Simulation summary

r2SCAN run on Ca4GaSn3 (Pmm2) finished: calculated band gap = 0.00 eV
r²SCAN+rVV10 run on C2H8Cl2MnN4O2 (Iba2) finished: mean spins with what they induce (Mn) = 5 μB
r²SCAN+U run on Co6OF11 (Amm2) finished: energy above hull = 23 meV/atom, density = 4.66 g/cm³
r2SCAN run on Y5NS5 (C2/m) finished: field gradient Vzz (N) = 1.85 ×10²¹ V/m², field gradient's asymmetry (N) = 0.51, quadrupole coupling size (N) = 0.914 MHz, highest NQR line (N) = 0.801 MHz